formula; system; theory; remark; Ir 4f7/2 core-level binding energy relative to E_F (calibrated against one experimental peak) [eV]; Ir 4f7/2 relative binding energy (substrate line set to zero) [eV]
Ir(111)-(2×2) with 0.25 ML of O in fcc sites; "surface Ir atom (bonded to 9 Ir, and to Cl of the adsorbate; 1.2 Å below the adsorbate-free surface's top heavy atom) beside intact adsorbed GaCl3, at a coverage of 0.98/nm²"; PBEsol ΔSCF on r²SCAN+rVV10 geometries; "its lab check passed, but had no case like this; at best metastable, as a reacted form is lower"; 60.46; -0.35